Simulation summary

crystal & space group & system & functional & remark & result \\
\hline
ordered PtNiGe$_{1.25}$Si$_{0.75}$ & Cm & substitutional Co impurity at the Ni site (Co$_{\mathrm{Ni}}$) (next to 3 Ge and 3 Si), substituted fraction x = 1/8 & HSE06 hybrid DFT & - & density of states within about 0.4 eV of the Fermi level 0.238 states/eV per atom \\
HfBaP$_2$ & R$\bar{3}$m & (11$\bar{2}$0) face, film thickness 5.8 Å & mTASK & - & ionization energy 2.66 eV \\
Ti2RuAu & P4/mmm & Hf substituting for Ti, 1 in 16 & SevenNet-l3i5 (machine-learned potential) & - & substitution energy -0.09 eV \\
YPt2Ge & P63/mmc & (10-10) surface, 15.0 Å film & r2SCAN+SOC & doubtful & density of states within about 0.2 eV of the Fermi level 0.379 states/eV per atom \\
niobium disilicide & P3$_1$12 & neutral interstitial N (N$_{\mathrm{i}}$), simulation box of 27 atoms & r2SCAN+rVV10 & - & density of states within about 0.4 eV of the Fermi level 0.277 states/eV per atom \\
CuI$_3$ & P$\bar{1}$ & neutral vacancy on the Cu sublattice (V$_{\mathrm{Cu}}$), simulation box of 32 atoms & r2SCAN meta-GGA & - & density of states within about 0.4 eV of the Fermi level 0.559 states/eV per atom \\
TlLa$_2$NaS$_4$ & P2/m & - & PET-OMat-S (machine-learned potential) & - & shear modulus (Hill average) 20.30 GPa; Young's modulus (Hill average) 51.85 GPa; Poisson's ratio (Hill average) 0.277; longitudinal speed of sound in a polycrystal 3.752 km/s; transverse speed of sound in a polycrystal 2.083 km/s; elastic Debye temperature 227.2 K \\
Al$_4$InYN$_6$ & Cm & substitutional Ge impurity at the Al site (Ge$_{\mathrm{Al}}$) (site 1 of 2), substituted fraction x = 1/12 & r2SCAN+rVV10 & - & calculated widest gap near the Fermi level 2.728 eV; calculated gap between filled and empty levels 0.000 eV \\
ordered Ga$_{0.2}$Al$_{0.8}$N & I$\bar{4}$ & (100) face, film thickness 3.5 Å & rSCAN & - & electron affinity 4.85 eV \\
Bi$_2$MgBa & P4/nmm & (100) face, film thickness 7.0 Å & HSE06 hybrid DFT & - & work function 3.87 eV \\
Zr$_2$HfS$_3$Te$_3$ & P1 & substitutional Se impurity at the S site (Se$_{\mathrm{S}}$) (next to 2 Hf and 1 Zr), substituted fraction x = 1/12 & r2SCAN+D3(BJ) & - & density of states within about 0.4 eV of the Fermi level 0.174 states/eV per atom \\
Al$_2$B$_2$P$_3$As & P3m1 & (11$\bar{2}$0) face, film thickness 5.3 Å & DFT (PBEsol) & - & surface energy 0.61 J/m² \\
CTGS (Ca$_3$Ga$_3$Si$_2$TaO$_{14}$) & - & substitutional N impurity at the O site (N$_{\mathrm{O}}$) (next to 1 Ga and 1 Si), substituted fraction x = 1/28 & HSE06 hybrid DFT & - & calculated gap between filled and empty levels 3.027 eV; net spin moment of the cell 1 μB; largest spin moment on one atom 0.613 μB \\
nickel selenide & P$\bar{3}$m1 & ultrathin sheet, 2 ML & r2SCAN meta-GGA & - & density of states within about 0.2 eV of the Fermi level 0.817 states/eV per atom \\
Ta4Nb2Si2C7P & Cm & middle pair & r2SCAN+SOC & - & density of states within about 0.4 eV of the Fermi level 0.333 states/eV per atom \\
CdAg$_2$SiSeTe$_3$ & Cm & - & DFT (PBEsol) & - & bulk modulus 48 GPa \\